Simulation summary

| Compound | Case | Theory | Remark | H(298 K) − ΣH(free reactants, 298 K) [kJ/mol] |
|---|---|---|---|---|
| product-side complex on the gas-phase silylation pathway from SiH₃N(CH₃)₂ + SiH₂Cl₂ to SiH₃SiHCl₂ + HN(CH₃)₂ | multiplicity: singlet | ωB97M-V//ωB97X-D3(BJ) | not checked against measurements | 23.2 |
| post-reactive complex for Co(CH₂CHCH₂)(CO)₃ + SiH₂Cl₂ → CoH(CO)₃ + SiHCl₂CH₂CHCH₂ (ligand exchange, gas phase) | multiplicity: singlet | ωB97M-V//ωB97X-D3(BJ) | not checked against measurements | -44.6 |
| intermediate species in the vapor-phase ligand exchange of Ir(CH₂CHCH₂)(CO)₃ with Si₂H₆ producing IrH(CO)₃ and CH₂CHCH₂SiH₂SiH₃ | multiplicity 1, with Ir–C (breaking) and Ir–H (forming) as its only reacting bonds | ωB97M-V//ωB97X-D3(BJ) | not checked against measurements | -52.1 |
| prereactive complex in the gas-phase abstraction reaction of O atoms with SiH₂Cl₂ forming SiHCl₂ and OH | S = 1 | ωB97M-V//ωB97X-D3(BJ) | not checked against measurements | -6.3 |
| post-reaction complex of the abstraction RhCl(PF₃)₂ + SiH₃ → Rh(PF₃)₂ + SiH₃Cl in the gas phase | doublet spin state | r2SCAN-D4//ωB97X-D3(BJ) | not checked against measurements | -163.7 |
| reactant complex (RC) of the oxidative addition Ru(C₆H₆)(g) + CH₃OH(g) → RuH(C₆H₆)(CH₃O)(g) | S = 1 | PBE0-D3(BJ)//ωB97X-D3(BJ) (ωB97X-V for some structures) | not checked against measurements | -56.3 |
| an intermediate of the gas-phase ligand exchange AlH(CH3)2 + AlI3 → Al(CH3)2I + AlHI2 | singlet, with both the old and the new bonds | ωB97M-V//ωB97X-D3(BJ) | not checked against measurements | -134.7 |
| reactant complex of the gas-phase oxidative addition Rh(acac) + CH3OH → RhH(CH3O)(acac) | triplet; acac: acetylacetonate | ωB97M-V//ωB97X-D3(BJ) | not checked against measurements; a ground state's spin is unsure | -70.0 |
| intermediate of the gas-phase ligand exchange Ir(acac)(CO)2 + SiH2Cl2 → IrH(CO)2 + SiHCl2OC(CH3)(CHC(CH3)(O)) | singlet, whose only reacting bonds are the old Ir-O and the new Ir-H, off the path; acac: acetylacetonate | ωB97M-V//ωB97X-D3(BJ) | not checked against measurements | -58.6 |
| initial complex of Rh(CH₂CHCH₂)(CO)₂ with Al(CH₃)₃ on the gas-phase ligand-exchange pathway to Rh(CH₃)(CO)₂ + Al(CH₂CHCH₂)(CH₃)₂ | multiplicity: singlet | PW6B95-D3(BJ)//ωB97X-D3(BJ) | not checked against measurements | -58.7 |
| an intermediate of the gas-phase oxidative addition RhCp + H2 → RhH2Cp | triplet, with both the old and the new bonds | PW6B95-D3(BJ)//ωB97X-D3(BJ) | not checked against measurements | -67.3 |
| reactant complex of the gas-phase abstraction Rh(Me-amd)(CO)2 + OH → Rh(CH3NC(CH3)NCH2)(CO)2 + H2O | doublet; Me-amd: N,N'-dimethylacetamidinate | r2SCAN-D4//ωB97X-D3(BJ) | not checked against measurements | -125.8 |
| initial complex of HfF₄ with Zn(C₂H₅)₂ on the gas-phase ligand-exchange pathway to Hf(C₂H₅)F₃ + Zn(C₂H₅)F | multiplicity: singlet | PBE0-D3(BJ)//ωB97X-D3(BJ) | not checked against measurements | -22.0 |
| an intermediate of the gas-phase oxidative addition Ru(CH2CHCHCH2)(CO)2 + H2 → RuH2(CH2CHCHCH2)(CO)2 | singlet, with both the old and the new bonds | ωB97M-V//ωB97X-D3(BJ) | not checked against measurements | -76.1 |
| intermediate species in the vapor-phase ligand exchange of TiBr₄ with Al(C₂H₅)₃ producing Ti(C₂H₅)Br₃ and Al(C₂H₅)₂Br | S = 0, new bonds formed and old bonds not yet broken | PW6B95-D3(BJ)//ωB97X-D3(BJ) | not checked against measurements | -65.4 |
| prereactive complex in the gas-phase abstraction reaction of HfI₄ with SiH₃ forming HfI₃ and SiH₃I | doublet spin state | PBE0-D3(BJ)//ωB97X-D3(BJ) | not checked against measurements; strong spin-orbit coupling is left out | -46.8 |
| intermediate of the gas-phase reaction Al(CH3CH(CH3)O)(CH3)2 + SiH(OSiH3)3 → Al(Si(OSiH3)3)(CH3)2 + CH3CH(CH3)OH | singlet, whose only reacting bonds are the old Al-O and the new H-O; second reactant: a molecular model of a hydride; surface modeled: silica | PBE0-D3(BJ)//ωB97X-D3(BJ) | not checked against measurements | 69.9 |
| intermediate of the gas-phase ligand exchange Ni(CH2CHCH2)Cp + Al(CH3)2Cl → NiCpCl + Al(CH2CHCH2)(CH3)2 | S = 0, new bonds formed and old bonds not yet broken | PBE0-D3(BJ)//ωB97X-D3(BJ) | not checked against measurements; spin-contaminated | -40.6 |
| the product complex of the gas-phase ligand exchange InCp + AlCl3 → InCl + AlCpCl2 | singlet | PW6B95-D3(BJ)//ωB97X-D3(BJ) | not checked against measurements | -105.6 |
| the reactant complex of the gas-phase protolysis In(CH3)3 + CH3OH → In(CH3O)(CH3)2 + CH4 | singlet | PW6B95-D3(BJ)//ωB97X-D3(BJ) | not checked against measurements | -39.4 |
| the product complex of the gas-phase ligand exchange Ga(CH3)3 + AlH(CH3)2 → GaH(CH3)2 + Al(CH3)3 | singlet | PBE0-D3(BJ)//ωB97X-D3(BJ) | not checked against measurements | -106.9 |
| intermediate species in the vapor-phase ligand exchange of BBr₃ with BH₃ producing BHBr₂ and BH₂Br | S = 0, new bonds formed and old bonds not yet broken | PW6B95-D3(BJ)//ωB97X-D3(BJ) | not checked against measurements | -60.3 |
| prereactive complex in the gas-phase abstraction reaction of CoCl₂ with SiH₃ forming CoCl and SiH₃Cl | S = 1 | PBE0-D3(BJ)//ωB97X-D3(BJ) | not checked against measurements | -133.1 |
| product-side complex on the gas-phase silylation pathway from Co(CH₂CHCH₂)(CO)₃ + SiH₂Cl₂ to Co(SiHCl₂)(CO)₃ + CH₃CHCH₂ | multiplicity: singlet | PW6B95-D3(BJ)//ωB97X-D3(BJ) | not checked against measurements | -75.9 |